| Formula | Symmetry | Case | Theory | Remark | Result |
|---|---|---|---|---|---|
| trigonal Ru3IrCo3 | P3m1 | uniaxially strained by -3% along [0001], zero transverse strain | PBE | - | mean nearest-neighbor separation 2.502 Å; shortest center-to-vertex distance in the Ru coordination polyhedron 2.491 Å; longest Ru–neighbour distance in the first coordination sphere 2.672 Å |
| MnO2 | P42nm | +2% biaxial strain in the (001) plane, other dimensions held | PBE | - | mean nearest-neighbor separation 1.884 Å; shortest center-to-vertex distance in the Mn coordination polyhedron 1.884 Å; longest Mn–neighbour distance in the first coordination sphere 1.961 Å |
| C15 CaNi2 | Fd-3m | +2.4% (001) biaxial strain, out-of-plane dimension fixed | PBE | - | mean nearest-neighbor separation 2.717 Å; shortest center-to-vertex distance in the Ni coordination polyhedron 2.577 Å; longest Ni–neighbour distance in the first coordination sphere 2.607 Å |
| KLiTe | P4/nmm | +2% biaxial strain in the (001) plane, other dimensions held | PBE | - | mean nearest-neighbor separation 3.126 Å; shortest center-to-vertex distance in the K coordination polyhedron 3.572 Å; longest K–neighbour distance in the first coordination sphere 3.659 Å |
| MnPt3 | Pm-3m | on the lattice of MnCo3 | r2SCAN | - | mean nearest-neighbor separation 2.420 Å; ⟨d_NN⟩ (Pt site, 12-fold coordination) 2.420 Å |
| alpha-silicon nitride | - | uniaxially strained by -1.5% along [11-20], zero transverse strain | PBEsol | - | mean nearest-neighbor separation 1.724 Å; shortest center-to-vertex distance in the N coordination polyhedron 1.718 Å; longest N–neighbour distance in the first coordination sphere 1.748 Å |
| orthorhombic vanadium dioxide | Pnma | sheared by +1.8% between the [100] and [001] axes | PBEsol | - | mean nearest-neighbor separation 1.790 Å; shortest center-to-vertex distance in the V coordination polyhedron 1.751 Å; longest V–neighbour distance in the first coordination sphere 1.941 Å |
| Zr2CSi | Pmc21 | on the lattice of Ti2CSi | r2SCAN | - | mean nearest-neighbor separation 2.199 Å; average first-shell bond length around the Zr site 2.565 Å |
| C36 TiCo2 | P6_3/mmc | uniaxially strained by +2% along [0001], zero transverse strain | PBEsol | - | mean nearest-neighbor separation 2.445 Å; shortest center-to-vertex distance in the Ti coordination polyhedron 2.711 Å; longest Ti–neighbour distance in the first coordination sphere 2.889 Å |
| cubic potassium hexabromostannate | Fm-3m | +1.6% (001) biaxial strain, out-of-plane dimension fixed | r2SCAN | - | mean nearest-neighbor separation 2.881 Å; shortest center-to-vertex distance in the Br coordination polyhedron 2.617 Å; longest Br–neighbour distance in the first coordination sphere 2.625 Å |
| tetragonal tantalum disilicide | I4/mmm | lattice fixed to that of ZrSi2 | PBE | - | mean nearest-neighbor separation 2.781 Å; ⟨d_NN⟩ (Ta site, 10-fold coordination) 2.838 Å |
| NbSSe | - | sheet, +1.5% uniaxial strain in its plane, at right angles to a shortest lattice vector | PBEsol | - | mean nearest-neighbor separation 2.500 Å; vertical distance between the top and bottom atoms 3.211 Å; shortest center-to-vertex distance in the S coordination polyhedron 2.452 Å; longest S–neighbour distance in the first coordination sphere 2.462 Å; transverse in-plane strain ε_trans -0.482 % |
| SrSe2 | I4/mmm | on the lattice of CaSe2 | PBE+D3(BJ) | - | mean nearest-neighbor separation 2.669 Å; ⟨d_NN⟩ (Sr site, 8-fold coordination) 3.028 Å |
| InGaSSe | - | two-dimensional crystal, in-plane ε_xx = ε_yy = +1% | r2SCAN | - | mean nearest-neighbor separation 2.460 Å; vertical distance between the top and bottom atoms 5.129 Å; shortest center-to-vertex distance in the S coordination polyhedron 2.364 Å; longest S–neighbour distance in the first coordination sphere 2.570 Å |
| hexagonal HfMoN2 | P-6m2 | +1.5% (11-20) biaxial strain, out-of-plane dimension fixed | PBEsol | - | mean nearest-neighbor separation 2.196 Å; shortest center-to-vertex distance in the Hf coordination polyhedron 2.278 Å; longest Hf–neighbour distance in the first coordination sphere 2.285 Å |
| triclinic La4LuSc3O12 | P-1 | sheared by +3% between the [010] and [100] axes | r2SCAN | - | mean nearest-neighbor separation 2.164 Å; shortest center-to-vertex distance in the Sc coordination polyhedron 2.070 Å; longest Sc–neighbour distance in the first coordination sphere 2.162 Å |
| hexagonal ScRuGe | P-62m | -3.6% (0001) biaxial strain, out-of-plane dimension fixed | r2SCAN | - | mean nearest-neighbor separation 2.537 Å; shortest center-to-vertex distance in the Sc coordination polyhedron 2.678 Å; longest Sc–neighbour distance in the first coordination sphere 2.937 Å |
| Sb3AgSn | Cm | on the lattice of In3AgSn | PBEsol | - | mean nearest-neighbor separation 3.002 Å; ⟨d_NN⟩ (Sb site, 12-fold coordination) 3.292 Å |
| tetragonal Pb3SnS4 | P4/mmm | - | PBEsol | doubtful: the k-mesh, or the interpolation on it, may be too coarse | mean nearest-neighbor separation 2.911 Å; shortest center-to-vertex distance in the Pb coordination polyhedron 2.925 Å; longest Pb–neighbour distance in the first coordination sphere 2.995 Å |
| cubic Li2PdIn | F-43m | uniaxially strained by +2.25% along [111], zero transverse strain | PBEsol | - | mean nearest-neighbor separation 2.734 Å; shortest center-to-vertex distance in the Pd coordination polyhedron 2.731 Å; longest Pd–neighbour distance in the first coordination sphere 2.809 Å |
| monoclinic Pd2CoNiO4 | P2/m | uniaxially strained by -4.5% along [001], zero transverse strain | PBEsol | - | mean nearest-neighbor separation 1.874 Å; shortest center-to-vertex distance in the Pd coordination polyhedron 1.912 Å; longest Pd–neighbour distance in the first coordination sphere 1.913 Å |
| GeBrI | - | two-dimensional crystal | PBEsol | - | mean nearest-neighbor separation 2.860 Å; vertical distance between the top and bottom atoms 3.313 Å; lattice parameter a 4.090 Å; ⟨d_NN⟩ (Ge site, 6-fold coordination) 2.887 Å |
| monoclinic Ag2Al2SeS3 | C2 | +3% (001) biaxial strain, out-of-plane dimension fixed | PBEsol | - | mean nearest-neighbor separation 2.382 Å; shortest center-to-vertex distance in the Ag coordination polyhedron 2.559 Å; longest Ag–neighbour distance in the first coordination sphere 2.673 Å |
| rutile hafnia | P4_2/mnm | - | LDA | doubtful | mean nearest-neighbor separation 2.060 Å; lattice parameter a 4.777 Å; ⟨d_NN⟩ (Hf site, 6-fold coordination) 2.063 Å |
| trigonal InGaAs2 | P3m1 | lattice fixed to that of InGaSb2 | PBEsol | - | mean nearest-neighbor separation 2.688 Å; ⟨d_NN⟩ (As site, 4-fold coordination) 2.738 Å |
| greenockite (cadmium sulphide) | - | - | r2SCAN | doubtful | mean nearest-neighbor separation 2.547 Å |
| rock-salt rubidium bromide | Fm-3m | uniaxially strained by -3% along [001], zero transverse strain | PBEsol | - | mean nearest-neighbor separation 3.329 Å; shortest center-to-vertex distance in the Rb coordination polyhedron 3.329 Å; longest Rb–neighbour distance in the first coordination sphere 3.432 Å |
| rhombohedral InGaN2 | R3m | +2.25% (0001) biaxial strain, out-of-plane dimension fixed | PBEsol | - | mean nearest-neighbor separation 2.017 Å; shortest center-to-vertex distance in the N coordination polyhedron 1.936 Å; longest N–neighbour distance in the first coordination sphere 2.188 Å |
| Na3BaLuSe4 | P-43m | +1.5% uniaxial strain along [001], other dimensions held | PBEsol | - | mean nearest-neighbor separation 2.829 Å; shortest center-to-vertex distance in the Se coordination polyhedron 2.699 Å; longest Se–neighbour distance in the first coordination sphere 3.082 Å |
| EuZnSn | Immm | on the lattice of EuZnGe | PBEsol | - | mean nearest-neighbor separation 2.634 Å; ⟨d_NN⟩ (Sn site, 3-fold coordination) 2.525 Å |
| orthorhombic HfMoCo2Si2 | Pmc2_1 | +1.5% (001) biaxial strain, out-of-plane dimension fixed | PBE | - | mean nearest-neighbor separation 2.411 Å; shortest center-to-vertex distance in the Si coordination polyhedron 2.269 Å; longest Si–neighbour distance in the first coordination sphere 2.745 Å |
| orthorhombic magnesium silicon nitride | - | sheared by +2.4% between the [001] and [010] axes | PBEsol | - | mean nearest-neighbor separation 1.827 Å; shortest center-to-vertex distance in the Mg coordination polyhedron 2.068 Å; longest Mg–neighbour distance in the first coordination sphere 2.128 Å |